{"compound": "a-InZnO (In:Zn = 1:2)", "system": "O atom (bonded to 1 In and 3 Zn; 2.71 Å from the defect) at interstitial H (charge -1; as H on metal; nearest metals Zn at 1.6 Å, In at 2.0 Å, Zn at 2.3 Å, Zn at 2.8 Å and In at 3.3 Å)", "method": "LAK on r²SCAN geometries", "remark": "such values missed their lab check; a learned potential made the glass; usually not the lowest form at this charge", "¹⁷O quadrupolar coupling constant C_Q [MHz]": -4.51}
{"compound": "chd adsorbed on Al-terminated Al3Ti(110)", "system": "chd: 1,3-cyclohexadiene", "method": "r²SCAN+rVV10//rev-vdW-DF2", "remark": "the same calculation in rev-vdW-DF2 missed its lab check on binding energies", "harmonic ΔG_ads at 200 °C, 10 Pa [eV]": 0.47, "harmonic ΔG_ads at 300 °C, 10 Pa [eV]": 0.73, "harmonic ΔG_ads at 400 °C, 10 Pa [eV]": 0.98}
{"compound": "amorphous InGaZnO4 of low density (5.24 g/cm³)", "system": "O atom (bonded to 1 In, 1 Ga and 1 Zn; to 1 In and 2 Ga without the defect; 2.10 Å from the defect) at an O vacancy holding one H (charge +1; as H on metal; the missing O was bonded to 1 Ga and 2 Zn; nearest metals Ga at 1.6 Å, Zn at 2.0 Å, Zn at 2.1 Å, Zn at 3.4 Å and Ga at 3.6 Å)", "method": "DFT-r2SCAN", "remark": "such values missed their lab check; a learned potential made the glass", "¹⁷O quadrupolar coupling constant C_Q [MHz]": 4.36, "quadrupolar asymmetry parameter η_Q": 0.75}
{"compound": "monoclinic HfO2", "system": "niobium at the hafnium position, charge -1, spin 1, about C1 symmetry, nucleus: O with 3 Hf at 2.11 to 2.21 Å and 1 Nb at 2.26 Å, 2.26 Å from the atom with the most spin", "method": "PBEsol on HSE06 geometries", "a_iso(¹⁷O) [MHz]": 1.97, "oxygen-17 anisotropic hyperfine constant b, defined by A∥ = a + 2b [MHz]": 1.02, "¹⁷O NQCC [MHz]": -1.18, "Voronoi spin population of the atom [electrons]": 0.049}
{"compound": "XeF2 on the α-cristobalite SiO2(101) facet with 4.9 Si–CH3 moieties per nm²", "system": "associative (non-dissociative) adsorption at 0.61 nm⁻²", "method": "r²SCAN+rVV10", "remark": "not checked against measurements; at best metastable, as a reacted form is lower in r2SCAN+rVV10", "adsorption energy (negative if bound) [eV]": -0.30}
{"compound": "oxidative attack of Cl2 on the Si–Si bond of Si(SiH3)F2–SiH3 (a cluster representing silicon) in water", "system": "3 more waters included explicitly, 1 mol dm⁻³ etchant, oxidation proceeds stepwise", "method": "LC-ωPBE-D3(BJ)/SMD//B3LYP-D4", "remark": "this method missed its lab check; the change with temperature is unreliable", "log₁₀(k_TST/s⁻¹) per bond (80 °C, [etchant] = 1 M)": 1.5}
{"compound": "an isolated pair of neutral Be and W atoms", "system": "lowest electronic state found, classical scattering by the repulsive part of the potential, by centre-of-mass energy", "method": "scalar-relativistic LDA", "remark": "not checked against measurements", "σ_m at 100 eV [Å²]": 2.31, "σ_m at 300 eV [Å²]": 1.31, "σ_m at 1000 eV [Å²]": 0.619, "σ_m at 3000 eV [Å²]": 0.274}
{"compound": "dissociation of adsorbed CH3C(O)2CHC(CH3)O into adsorbed acetylacetonate and adsorbed O on Mo(110)", "system": "acac: acetylacetonate", "method": "harmonic transition-state theory on RPBE//rev-vdW-DF2", "lg(k_fwd/s⁻¹) at 200 °C": 12.8, "lg(k_fwd/s⁻¹) at 300 °C": 12.9, "lg(k_fwd/s⁻¹) at 400 °C": 12.9, "log10(k_rev/s⁻¹) at 300 °C, per site at unit coverages": -0.6}
{"compound": "MFM capacitor at V = 0 (film: Pca21 HfO2 (001), both electrodes: Nb (110))", "system": "monodomain film of 8 cation layers, body-centered cubic niobium strained to match it, abrupt interfaces, cubic fluorite as the nonpolar reference", "method": "TASK on r²SCAN+rVV10 geometries", "remark": "the same calculation in HSE06 missed its lab check", "electron injection barrier at the electrode from which the polarization points away [eV]": 1.98, "Φ_n (P pointing toward the interface) [eV]": 2.23, "p-type SBH (polarization away from the interface) [eV]": 3.89, "p-type SBH (polarization into the interface) [eV]": 3.64}
{"compound": "gaseous AlH(OEt)", "system": "name: ethoxohydridoaluminium", "method": "r²SCAN-D4//ωB97X-D3(BJ)", "remark": "not checked against measurements", "vertical IE [eV]": 7.73, "adiabatic ionization energy [eV]": 6.91, "vertical EA [eV]": 0.63, "AEA [eV]": 1.00, "anion vertical electron detachment energy (VEDE) [eV]": 1.34}
{"compound": "V_O with H and F added, near the amorphous HfO2/amorphous InGaZn4O7 interface", "system": "at a depth of 0.6 Å in amorphous InGaZn4O7 from interface 1", "method": "HISS", "remark": "one site in one model; a nearby site is lower; a lower state of another sort isn't counted; includes a wider rearrangement of the stack; a lower structure may be missing; not checked against measurements", "binding energy (positive if bound) relative to a free H atom and a free F atom (charge +2 before and after) [eV]": 8.04, "binding energy (positive if bound) relative to a free H atom and a free F atom (Fermi level at the VBM of amorphous InGaZn4O7) [eV]": 8.04, "binding energy (positive if bound) relative to a free H atom and a free F atom (Fermi level at mid-gap of amorphous InGaZn4O7) [eV]": 8.04, "binding energy (positive if bound) relative to a free H atom and a free F atom (Fermi level at the CBM of amorphous InGaZn4O7) [eV]": 8.04}
{"compound": "GaN", "system": "interstitial gallium, most stable configuration of each charge state", "method": "DFT-r2SCAN", "remark": "not checked against measurements", "relaxation volume for q = +1, E_F at the VBM [Å^3]": 20.2, "Ω_rel for q = +1 with E_F at the conduction-band minimum [Å^3]": 25.9, "gradient of formation energy against tensile biaxial strain, (001) plane, charge +1, p-type limit (E_F at VBM) [meV/%]": -198, "dE_f/dε for uniaxial stress ∥ [100] (ε > 0 in tension, q = +1, E_F = E_VBM, min. over orientations) [meV/%]": -111, "max. dE_f/dε over orientations (uniaxial stress ∥ [100], tensile ε > 0, q = +1, E_F = E_VBM) [meV/%]": -45}
{"compound": "surface reaction cyclo[C(CH2)CCCCHCH](ads) → cyclo[C(CH)CCCCHCH](ads) + H(ads) on Ru(10-15)", "method": "optB88-vdW//rev-vdW-DF2", "remark": "not checked against measurements", "surface reaction energy ΔE, each adsorbate in its own cell [eV]": 0.16}
{"compound": "interstitial H near the interface of Si3N4 on the polar faces of GaN", "system": "a-Si3N4 on N-face GaN(000-1), interface 2, 2.5 Å into the Si3N4, q = +1: bonded to 1 N, q = -1: bonded to 1 Si", "method": "DFT-HSE06", "remark": "one site in one model; a metastable level; the H stays a proton, with its electrons on the stack's own atoms; its depth differs with its charge; this method missed its lab check; includes rebonding", "E_T,vert(-1→0) − E_V(GaN) [eV]": 0.67, "E(q = 0, geometry of q = -1) − E(q = 0, relaxed geometry) [eV]": 1.83, "1D configuration coordinate offset ΔQ, charge states 0/-1 [amu^½ Å]": 10.1}
{"compound": "Ni", "system": "substitutional gold", "method": "RPBE", "remark": "this method missed its lab check", "isotropic elastic dipole (positive for lattice expansion) [eV]": 8.8}
{"compound": "reaction Ni(CH2CHCH2)Cp(g) + 1/2 Si2H6(g) → NiSi(s) + 8/5 CpH(g) + 17/10 H2(g)", "method": "rev-vdW-DF2", "remark": "this method missed its lab check, putting depositions too far uphill", "ZPE-uncorrected reaction energy (electronic energies only) [eV]": -1.47, "ΔG at 200 °C with each gas at 1 bar [eV]": -2.55, "ΔG at 300 °C with each gas at 1 bar [eV]": -2.75, "ΔG at 400 °C with each gas at 1 bar [eV]": -2.94}